HSE06 gives Ba<sub>3</sub>PbCl<sub>4</sub>F<sub>4</sub> [P4mm] a calculated band gap of 6.17 eV.
r²SCAN gives PtAsP [P2<sub>1</sub>3] a shear modulus of 115 GPa and a Young's modulus of 282 GPa.
DD-r2SCANH with spin-orbit coupling predicts that Ba3Si4P6 [P21/m] has a calculated band gap of 1.23 eV.
HSE06 gives RbAuO<sub>2</sub> [Cmcm] a calculated band gap of 3.28 eV.